compound  space group  theory  calculated band gap [eV]
Li2TaNbO6  Amm2  PBE0@PBE  6.1